DFT results

ferroelectric orthorhombic HfO2, Hf-site La complexed with Hf-site Y, charge -1, spin 1/2, about C1 symmetry, nucleus: Hf with 7 O at 2.03 to 2.27 Å, 2.06 Å from the atom with the most spin by hybrid DFT (HSE06) (remark: this charge is never the stable one; the electron may be partly the host's own; the isotropic part lacks core polarization) → principal ¹⁷⁷Hf hyperfine value (smallest in size) -24.4 MHz, principal ¹⁷⁷Hf hyperfine value (middle in size) -25.3 MHz, principal ¹⁷⁷Hf hyperfine value (largest in size) -27.1 MHz